DFT results

(101)-oriented tetragonal Ag4PbMg13In2Te20 surface (space group I-4) by r2SCAN (remark: may be polar) => surface energy 0.41 J/m²
Lu2FeIr5B2 (space group P4/mbm), (001) surface by r2SCAN => surface energy 2.59 J/m²
Cu2As2O7 (space group C2/c), (021) surface by r2SCAN+U => surface energy 0.63 J/m²
Ga2Te3 (space group C2221), (111) surface by r2SCAN+rVV10 => surface energy 0.42 J/m²
(301)-oriented olivine-type CaYGaO4 surface by r2SCAN => surface energy 1.16 J/m²
(010)-oriented triclinic ordered In0.5Ga1.5O3 surface (space group P-1) by r2SCAN => surface energy 0.59 J/m²
(021)-oriented monoclinic ordered Sc0.125Ga0.875N surface (space group Cm) by r2SCAN => surface energy 1.72 J/m²
(001)-oriented tetragonal AgAu2TaTe4 surface (space group P-42m) by r2SCAN+rVV10 (remark: may be polar) => surface energy 0.50 J/m²
Be13Al2Si13P28 (space group P1), (015) surface by r2SCAN (remark: may be polar) => surface energy 1.20 J/m²
(0001)-oriented hexagonal KXe34F surface (space group P-6m2) by r2SCAN+rVV10 => surface energy 0.07 J/m²
(100)-oriented orthorhombic CsCuAl2Se4 surface (space group Ima2) by r2SCAN (remark: may be polar) => surface energy 0.45 J/m²
(311)-oriented cubic Zn6PdO8 surface (space group Fm-3m) by r2SCAN (remark: may be polar) => surface energy 1.37 J/m²
(110)-oriented tetragonal Ac6AgS4 surface (space group I4/mmm) by r2SCAN+rVV10 => surface energy 0.76 J/m²
(10-10)-oriented hexagonal Na8SiO6 surface (space group P63cm) by r2SCAN => surface energy 0.62 J/m²
(010)-oriented orthorhombic OsSeS surface (space group Pmn21) by r2SCAN => surface energy 1.43 J/m²
(111)-oriented tetragonal Y2Sc2O surface (space group P4/mmm) by r2SCAN+rVV10 => surface energy 1.36 J/m²